formula; symmetry; case; theory; remark; result
Co-Cu-Sn compound Co2CuSn4; R-3m, No. 166; (10-11)-oriented surface, 7.0 Å film; HSE06; -; density of states within about 0.2 eV of the Fermi level 0.496 states/eV per atom
Nb-Ru compound Nb3Ru; Fm-3m, No. 225; -; AM05; -; density of states within about 0.4 eV of the Fermi level 0.623 states/eV per atom
ZrSSe; P2/m, No. 10; two-dimensional (2D) nanosheet, 4 layers; HISS; -; ionization potential 6.81 eV
MgSc2Zn; Fm-3m; (110) surface, 7.3 Å film; GGA-PBEsol; -; surface energy 1.23 J/m2
tantalum tungsten nitride TaW3N4; Pmm2, No. 25; neutral hydrogen in an interstitial position (H_{i}), 32-atom cell; r²SCAN; -; largest shift of a host atom 0.207 Å
Co-Ni compound Co3Ni; Pmmn, No. 59; (100)-oriented surface, 4.0 Å film; GGA-PBEsol; -; surface energy 2.48 J/m2
M-type GdTaO4; C2/c, No. 15; chlorine dopant on an oxygen site (ClO) (4-fold site), 1 in 16; r²SCAN; doubtful: it includes the strain energy of another functional's geometry; substitution energy 5.48 eV
ordered Hf0.5Ti0.5Nb2Ga3; C2/m, No. 12; -; GGA-PBEsol; -; volume 16.1 Å³/atom
Mg4Sn3Ge3O16; P3m1; neutral Mg vacancy (site 2 of 4), 26-atom cell; HSE06; -; "theoretical widest gap near the Fermi level 2.691 eV; net spin moment of the cell 2 μB; largest spin moment on one atom 0.434 μB"
Mg2TiO4; P4122; Ca substituting for Mg (6-fold site), 1 in 8; RS-DDH; -; "theoretical widest gap near the Fermi level 5.772 eV; theoretical gap between filled and empty levels 5.772 eV"
stannite Cu2ZnSiTe4; I-42m, No. 121; bromine dopant on a tellurium site (BrTe), 1 in 16; r²SCAN; -; "net spin moment of the cell 1 μB; largest spin moment on one atom 0.304 μB"
Y-Pd-Ga compound YPd4Ga8; C2/m, No. 12; neutral palladium vacancy (VPd), 26-atom cell; r²SCAN; -; "mean outward shift of the defect site's first shell of neighbours -0.095 Å; largest shift of a host atom 0.192 Å"
ZrV2Te6; C2/m; sheet, 1 layer; r2SCAN+D3(BJ); doubtful: the cells may differ in a second way, such as a distortion that only some of them made, so their differences needn't come from the stated change; magnetic moment 0.32 μB/atom
Si9C; I-4; neutral F interstitial, 30-atom cell, Si-rich; mBEEF; doubtful: it includes the strain energy of another functional's geometry; formation energy -1.45 eV
Cd6S5Se; C222, No. 21; -; AM05; -; hole mass (harmonic mean over directions) 0.279 m_e
SnSi3CGe3; Amm2; Bi substituting for Si (4-fold site), 1 in 12; AM05; doubtful: it includes the strain energy of another functional's geometry; substitution energy -0.18 eV
pyrochlore La2Sn2O7; -; cadmium dopant on a tin site (CdSn), 1 in 8; PET-OMat-S+D3(BJ) (machine-learned potential); -; substitution energy 5.20 eV
Sn2PtS5Se; Cm, No. 8; two-dimensional (2D) nanosheet, 1 layer; revTPSS; doubtful: it includes the strain energy of another functional's geometry; formation energy -0.45 eV/atom
GeS; -; indium dopant on a germanium site (InGe) in a sheet, 1 in 16; HISS; doubtful; electron affinity 4.99 eV
Ta-W compound Ta4W; -; slab cut parallel to the (100) plane, about 7 Å thick ({210} on the underlying cubic axes); rMS-RPBEl; -; work function 3.86 eV
Nb-Mn-In compound NbMn4In; F-43m, No. 216; neutral niobium vacancy (VNb), 24-atom cell; r²SCAN; -; "density of states within about 0.4 eV of the Fermi level 0.644 states/eV per atom; spin polarisation near the Fermi level -11.82 %; net spin moment of the cell 55.56 μB; largest spin moment on one atom 3.830 μB"
Ca-Ir-Sn compound CaIrSn3; I4mm, No. 107; (100)-oriented surface, 7.1 Å film; LDA; doubtful: it includes the strain energy of another functional's geometry; surface energy 0.93 J/m2
thallium platinum chloride Tl2PtCl6; Fm-3m, No. 225; (111)-oriented surface, 16.8 Å film; HSE12s; -; theoretical smallest direct gap 3.210 eV
Fe-Co-Ni compound Fe3Co2Ni; P4mm, No. 99; (110)-oriented surface, 5.2 Å film; HSE06; -; magnetic moment 2.36 μB/atom